Calculated properties

1. vacancy-compensated Er-doped Pca2₁ Hf$_{0.5}$Zr$_{0.5}$O$_2$, Er on 6.25% of cation sites and vacancies on 1.56% of O sites, (001) layer under equibiaxial strain of +2%, one Hf$_{15}$Zr$_{15}$Er$_2$O$_{63}$ special quasi-random cell, domain-wall-free polarization reversal through the tetragonal phase: HSE06 on r2SCAN+rVV10 geometries (remark: not checked against measurements; the path passes a structure below both polar states; the tetragonal structure is no minimum here, so the path may pass by others) polarization switching barrier 39.6 meV per formula unit
2. NH$_3$-aided breaking of the Si-Si bond by H2O under aqueous conditions in silicon modeled as the cluster Si(SiH$_3$)$_2$F-SiH$_3$, 3 additional explicit H₂O, etchant at 1 mol L⁻¹, associative reaction path: PBE0-D3(BJ)/SMD//B3LYP-D4 (remark: this method missed its lab check; the change with temperature is unreliable) log10 k (Eyring, per bond, k in s⁻¹, 80 °C, 1 M etchant) 4.1
3. otherwise H-covered AlN(0001)-(2×2) N-adatom surface, reaction SiH3* + H* → SiH4(g) (recombinative desorption) at an adatom and the nearest rest atom (N-SiH3 and Al-H), surface cell area 1.00 nm²: RPBE//r2SCAN+rVV10 (remark: r2SCAN+rVV10 missed its lab check on barriers) ΔE‡ 2.76 eV, ΔE‡_rev (adsorbed products) 0.02 eV, overall barrier height, largest energy difference between any state and a later, higher one, counting desorption 2.78 eV
4. Co (cobalt) (P6$_3$/mmc), cleavage fracture on a (0001) plane decorated with Ir_Co substitutional defects, 4.78 Ir atoms/nm² (1 per 4 primitive surface cells), charge-neutral supercell, cleaved between atomic layers 1.98 Å apart: DFT (PBEsol) (remark: this method missed its lab check) change in relaxed work of separation per Ir atom (bulk-to-surface segregation energy, negative if embrittling) -0.24 eV, change in relaxed work of separation ΔW$_{sep}$/W$_{sep}$,0 relative to the pure crystal -3.6 %
5. amorphous indium gallium oxide with an atomic In:Ga ratio of 3:1, O atom (bonded to 2 In and 1 Ga; to 3 In and 1 Ga without the defect; 3.00 Å from the defect) at interstitial H (charge -1; as a hydroxyl; nearest metals Ga at 2.3 Å, Ga at 2.4 Å, In at 2.8 Å, In at 3.0 Å and In at 3.1 Å): LAK on r2SCAN geometries (remark: such values missed their lab check; a learned potential made the glass; it may ionize in a larger cell; metals trap two of the electrons, and in HSE06 such forms are almost never as stable as charge +1) ¹⁷O quadrupolar coupling constant C_Q 2.93 MHz
6. bixbyite In2O3 (Ia-3), Se on O's site, charge +4, Se relaxed off the site, like an interstitial beside a vacancy, no free-carrier scattering: r2SCAN + T-matrix and Boltzmann transport (remark: this method missed its lab check on dopants that give free carriers; the defect's scattering is probably a little low; rough, as it's largely extrapolated to long waves) k$_L$ (300 K, defect conc. 1e21 cm⁻³) 3.37 W/(m K)
7. 4H-silicon carbide, aluminum-silicon pair (Al$_{Si}$–Si$_{C}$), 4H, charge state 0, spin 1/2, kk configuration on C and Si sites, near-C3v point group: DD-PBE0 on HSE06 geometries total spin-up minus spin-down population of the Al atoms 0.12 electrons, total spin-up minus spin-down population of the C atoms 0.34 electrons, total spin-up minus spin-down population of the Si atoms 0.54 electrons
8. AlCpCl2 adsorbed on Al-terminated Ni2Al3(10-11): rev-vdW-DF2 shortest aluminum-aluminum bond from adsorbate to surface 2.54 Å, minimum bond length from adsorbed-species chlorine to surface aluminum 2.31 Å, length of the longest Al-C bond within the adsorbed species 2.54 Å, length of the longest C-C bond within the adsorbed species 1.44 Å, length of the longest Al-Cl bond within the adsorbed species 2.57 Å
9. amorphous As2Se3, one CO2 molecule, at one cell's bottleneck, centred 1.46 Å from the nearest atom of the undisturbed glass, closest contact C to Se 2.87 Å: PBE0-D3(BJ) on r2SCAN+rVV10 geometries (remark: not checked against measurements; a learned potential made the glass; a lower path may be missing; the top is approximate, as no saddle converged) bottleneck energy of the easiest permeation path through the glass, relative to the permeant in vacuum 0.83 eV, energy barrier for diffusion along the easiest path through the glass (highest point minus lowest-energy site) 1.11 eV
10. MoO$_2$I$_2$* dissociation to MoOI$_2$* + O* on CO/Mo(321) with 7.2 CO species/nm², 1.11 nm² surface supercell: r2SCAN+rVV10//rev-vdW-DF2 (remark: the same calculation in rev-vdW-DF2 missed its lab check on clean surfaces' barriers; the saddle has no imaginary mode on a rigid slab; the surface itself rearranges; the layer rearranges into a higher form than its reference, and a lower one may exist) energy of the activated complex relative to the reactant in the gas phase -4.81 eV, transition-state destabilisation relative to the clean surface, both energies referenced to the gas (positive = less stable) 2.82 eV
11. NbC (niobium monocarbide) (Fm$\bar{3}$m), rhodium substituting for carbon (Rh$_{C}$): DFT (r2SCAN) q$_{Bader}$(Rh) -1.20 e, Rh magnetic moment 0 μ_B, relaxation volume 11.9 Å3, d$_{min}$(Rh-Nb) 2.46 Å, d$_{min}$(Rh-C) 3.19 Å
12. interface-adjacent O vacancy for o-Hf$_{0.5}$Zr$_{0.5}$O$_2$(100) on a-Al$_2$O$_3$, site in the amorphous Al$_2$O$_3$ film, 1.9 Å off interface 2, CN = 3 (Al): hybrid DFT (HSE06) (remark: one site in one model; not converged with the cell's size; a lower structure may be missing; this method missed its lab check) defect effective U parameter centered on charge state +1 -1.66 eV
13. HfZrO$_4$ (HZO) (Pc), carbon-hydrogen pair (C$_{O}$–H$_{i}$), 2Hf+1Zr-coordinated O site (mean 2.11 Å), net spin polarization 1 μB in the 0 charge state and 0 μB in the -1 charge state, -1 state taken in its metastable configuration: hybrid DFT (HSE06) (remark: one charge is never the lowest (negative U); the host also self-traps holes; such barriers missed their lab check, and real ones can be far lower) activation barrier for capture of a hole at charge -1, Marcus model 0.61 eV
14. perovskite phase of NaTaO$_3$, biaxially strained (111) film, ε = -2%, space group P21/c: r2SCAN+rVV10 (remark: not checked against measurements) effective coordination number of Ta 6, maximum atomic displacement of Ta relative to its ideal position 0.00 Å, maximum atomic displacement of O relative to its ideal position 0.46 Å
15. Br_S-doped wurtzite CdS (P63mc, 6.25% of S sites, 1.2×10²¹ cm⁻³), periodic dopants (q = 0), undoped r2SCAN+rVV10 cell: DFT (r2SCAN) (remark: not checked against measurements) (E$_F$ − E$_{CBM}$)_SOC − (E$_F$ − E$_{CBM}$)_noSOC for the rigid-band pristine host with the same number of electrons -0.002 eV
16. the transition state of the gas-phase ligand exchange B(CH3)3 + SiH3N(CH3)2 → B(CH3)2(N(CH3)2) + SiH3CH3, singlet path: ωB97X-D3(BJ) length of the developing silicon–carbon bond 2.11 Å, Mayer bond order of the forming Si-C bond 0.65
17. Al4Sb3As (P-43m), Sn on As's site, an ordered alloy: r2SCAN+rVV10 with HSE06 band edges (remark: spin-orbit coupling matters here, and is left out; this method missed its lab check) acceptor ionization energy (-1/0) 0.41 eV, charge-state transition level (-1/0) under the CBM 1.01 eV
18. gaseous Cu(NH2)(acac), name: (acetylacetonato)(amido)copper: G0W0@ωB97X-D3(BJ)//ωB97X-D3(BJ) (remark: not checked against measurements) ionisation energy of occupied level 7, counted from the highest, degenerate levels grouped 10.4 eV, ionisation energy of occupied level 8, counted from the highest, degenerate levels grouped 10.8 eV, ionisation energy of occupied level 9, counted from the highest, degenerate levels grouped 10.9 eV, ionisation energy of occupied level 10, counted from the highest, degenerate levels grouped 11.0 eV, ionisation energy of occupied level 11, counted from the highest, degenerate levels grouped 11.3 eV, ionisation energy of occupied level 12, counted from the highest, degenerate levels grouped 11.4 eV
19. A-lanthana, titanium substituting for lanthanum (Ti$_{La}$), spin magnetic moments of 1 and 0 μB in charge states 0 and -1, respectively, metastable in charge state -1: HISS + one-dimensional multiphonon theory with HSE06 coupling (remark: a lower electronic state was found; from an extrapolated curve; such values missed their lab check badly, and real capture can be far faster) direct multiphonon-emission cross section for conduction-band electron capture at 300 K, q = 0 1.7e-16 cm²
20. amorphous Ru72Ta18C10, melt-quenched, atoms at rest: PBEsol + Kubo-Greenwood (remark: the same calculation in r2SCAN missed its lab check on glasses; a learned potential made the glass) residual dc resistivity 125 μΩ cm
21. cubic Y2O3 (Ia-3), Al on Y's site next to F on O's site, charge +1, on the Y site with 6 O at 2.25 to 2.33 Å, atom: F with 3 Y at 2.25 to 2.31 Å, 3 O at 2.77 to 2.86 Å and 1 Al at 2.91 Å, part of the defect: r2SCAN ΔSCF (remark: such values missed their lab check, which had only other elements) F 1s core-level binding energy shift relative to substitutional F on the O site in charge state +1 -0.49 eV, initial-state component of the F 1s XPS chemical shift, referenced to fluorine substituting for oxygen in the +1 charge state -0.50 eV, final-state component of the F 1s CLS (vs. F_O with q = +1) 0.01 eV
22. gas-phase dissociative ionization e⁻ + SbH2(NEt2) → SbH(NEt2) + H⁺ + 2 e⁻: PBE0-D3(BJ)//ωB97X-D3(BJ) (remark: not checked against measurements) thermodynamic threshold energy at 0 K 16.15 eV
23. cubic gallium phosphide, interstitial boron atom (B$_{i}$): G₀W₀@r2SCAN + r2SCAN relaxation energies (remark: a lower state may be missing; a charge may not be stable; not converged with the cell's size; not checked against measurements) charge-state transition level (0/+1) referenced to the VBM 1.67 eV, acceptor ionization energy (-1/0) 1.56 eV
24. amorphous Ga-Zn oxide (Ga:Zn = 5:1), H atom (neighbours Ga at 1.56 Å (which has 3 O), Zn at 2.11 Å (4 O); nearest O at 2.54 and 2.69 Å) at an O vacancy holding one H (charge +1; as H on metal; the missing O was bonded to 2 Ga and 1 Zn; nearest metals Ga at 1.6 Å, Zn at 2.3 Å, Ga at 2.8 Å, Ga at 2.8 Å and Ga at 3.2 Å): LAK on r2SCAN geometries (remark: such values missed their lab check, which had only other elements; a learned potential made the glass) ²H NMR quadrupolar coupling parameter C_Q 0.081 MHz, EFG asymmetry parameter η 0.11